Computed values

Q: What does rev-vdW-DF2 give for CHCHC(CC)CHCHCC adsorbed on Ru(0001)?
A: The shortest C-Ru distance (adsorbate C, surface Ru) is 2.01 angstrom and the max. C-C bond length (adsorbate) is 1.48 angstrom.

Q: What does rev-vdW-DF2 give for CH3C(CH2)OH* on mixed Ru/Si-terminated RuSi(110) (CsCl structure)?
A: The shortest C-Ru distance (adsorbate C, surface Ru) is 2.35 angstrom, the max. C-C bond length (adsorbate) is 1.49 angstrom and the C–O bond distance in the adsorbate is 1.34 angstrom.

Task: estimate the vdW-DF2 result for HCHO on the bare RuAl(110) surface (1.00 intact molecules per nm²).
Answer: shortest adsorbate–surface C–Ru distance 2.20 angstrom